Computed values

When the 180° domain wall on (11-20) in wurtzite CuI (the armchair inversion boundary) is calculated with r²SCAN+rVV10, the mean bond length dav of Cu away from the domain wall is 2.589 angstrom, the mean bond distance around Cu atoms at the domain wall is 2.612 angstrom and the mean Cu bond length at the transition state for domain-wall motion is 2.605 angstrom.